Compound	Symmetry	System	Method	Remark	Result
ordered CdSe$_{0.2}$Te$_{0.8}$	R3m, #160	substitutional antimony impurity at the tellurium site (site 1 of 4), Sb doping level: 25%	PBE+D3(BJ)	doubtful	total spin magnetic moment of the cell 0.129 μB; maximum spin magnetic moment on a single atom 0.039 μB
BiAgCs$_2$F$_6$	Fm$\bar{3}$m, #225	neutral cesium-site vacancy, periodic cell with 30 atoms	HSE06 hybrid DFT	doubtful	total spin magnetic moment of the cell 0.250 μB; maximum spin magnetic moment on a single atom 0.091 μB
BN	P$\bar{6}$m2, #187	neutral nitrogen-site vacancy (site 2 of 2), periodic cell with 36 atoms	r2SCAN+rVV10	-	total spin magnetic moment of the cell 1 μB; maximum spin magnetic moment on a single atom 0.104 μB
ordered Sn$_{0.75}$Ge$_{0.25}$O$_2$	Cmmm, #65	neutral tin-site vacancy (site 2 of 2), periodic cell with 24 atoms	DFT (PBEsol)	-	total spin magnetic moment of the cell 3.998 μB; maximum spin magnetic moment on a single atom 0.341 μB
cubic SrF2	Fm-3m	Se substituting for F, 1 in 16	DFT (PBEsol)	-	total spin magnetic moment of the cell 1 μB; maximum spin magnetic moment on a single atom 0.346 μB
GaYN$_2$	P$\bar{4}$m2, #115	neutral yttrium-site vacancy, periodic cell with 32 atoms	DFT (PBEsol)	-	total spin magnetic moment of the cell 3 μB; maximum spin magnetic moment on a single atom 0.411 μB
B3 BeSe	-	neutral hydrogen interstitial, periodic cell with 54 atoms	mBJ	doubtful	total spin magnetic moment of the cell 1 μB
HfTi3O8	Immm	Nb substituting for Ti (site 2 of 2), 16.7% Nb	DFT (PBE)	doubtful	total spin magnetic moment of the cell 0.328 μB; maximum spin magnetic moment on a single atom 0.110 μB
BiSb3Te4Se2	-	neutral Sb-on-Se antisite (site 2 of 2) in a sheet, 20-atom cell	HSEsol	doubtful	total spin magnetic moment of the cell 0.000 μB; maximum spin magnetic moment on a single atom 0.000 μB
FeCsS$_2$	Imm2, #44	neutral oxygen interstitial, periodic cell with 32 atoms	DFT (PBE)	-	total spin magnetic moment of the cell 0.000 μB; maximum spin magnetic moment on a single atom 2.684 μB
HfCaO$_2$F$_2$	R3m, #160	neutral fluorine-site vacancy (7-fold site), periodic cell with 24 atoms	DFT (PBE)	doubtful	total spin magnetic moment of the cell 0.087 μB; maximum spin magnetic moment on a single atom 0.013 μB
MnMg$_3$Te$_4$	P$\bar{4}$m2, #115	substitutional antimony impurity at the manganese site, sublattice concentration 1/4	DFT (PBEsol)	-	total spin magnetic moment of the cell 4 μB; maximum spin magnetic moment on a single atom 4.514 μB
BiSbSe$_3$	-	neutral antimony antisite on the selenium site (next to 3 Sb) in a sheet, with +1.5% equibiaxial in-plane strain applied to a 35-atom cell	RPBE	doubtful	total spin magnetic moment of the cell 0.426 μB; maximum spin magnetic moment on a single atom 0.078 μB
ordered KTa$_{0.5}$Nb$_{0.5}$O$_3$	P4/mmm, #123	substitutional chlorine impurity at the oxygen site (next to 2 Ta), Cl doping level: 8.33%	DFT (PBE)	doubtful	total spin magnetic moment of the cell 0.065 μB; maximum spin magnetic moment on a single atom 0.016 μB
AlCu$_2$ScO$_4$	P$\bar{3}$m1, #164	neutral scandium-site vacancy, periodic cell with 32 atoms	DFT (PBE)	-	total spin magnetic moment of the cell 3 μB; maximum spin magnetic moment on a single atom 0.214 μB
antiferroelectric orthorhombic HfPbO$_3$	-	substitutional indium impurity at the lead site (4-fold site), sublattice concentration 1/8	DFT (PBEsol)	doubtful: the moment doesn't fit the electron count, so bands are partly filled on this k-mesh	total spin magnetic moment of the cell 0.667 μB; maximum spin magnetic moment on a single atom 0.100 μB
BSbO$_4$	I$\bar{4}$, #82	neutral lithium interstitial, periodic cell with 24 atoms	DFT-LDA	-	total spin magnetic moment of the cell 0.941 μB; maximum spin magnetic moment on a single atom 0.177 μB
ordered BaHf$_{0.5}$Zr$_{0.5}$O$_3$	P4/mmm, #123	substitutional fluorine impurity at the oxygen site (next to 1 Hf and 1 Zr), F doping level: 16.7%	r2SCAN meta-GGA	doubtful: the moment doesn't fit the electron count, so bands are partly filled on this k-mesh	total spin magnetic moment of the cell 0.833 μB; maximum spin magnetic moment on a single atom 0.225 μB
Tl3Br2I	P-6m2	neutral Tl vacancy (next to 3 Br and 3 I), 24-atom cell	DFT (PBEsol)	doubtful: the moment doesn't fit the electron count, so bands are partly filled on this k-mesh	total spin magnetic moment of the cell 0.578 μB; maximum spin magnetic moment on a single atom 0.050 μB
CuPt-type In$_{0.5}$Ga$_{0.5}$P	-	substitutional titanium impurity at the indium site, sublattice concentration 1/7	DFT (PBEsol)	-	total spin magnetic moment of the cell 0.926 μB; maximum spin magnetic moment on a single atom 0.627 μB
ordered Ga$_{0.5}$Al$_{0.5}$N	P3m1, #156	neutral hydrogen interstitial, periodic cell with 36 atoms	DFT (PBEsol)	-	total spin magnetic moment of the cell 0.926 μB; maximum spin magnetic moment on a single atom 0.227 μB
TiSiO$_4$	F$\bar{4}$3m, #216	substitutional antimony impurity at the titanium site, sublattice concentration 1/4	DFT (PBE)	-	total spin magnetic moment of the cell 1 μB; maximum spin magnetic moment on a single atom 0.188 μB
CdI$_2$	-	substitutional gallium impurity at the cadmium site in a sheet, sublattice concentration 1/12	DFT (PBE)	-	total spin magnetic moment of the cell 1 μB; maximum spin magnetic moment on a single atom 0.292 μB
rock-salt AlN	-	substitutional carbon impurity at the nitrogen site, C doping level: 6.25%	PBE0+D3(BJ)-ATM	doubtful	total spin magnetic moment of the cell 1 μB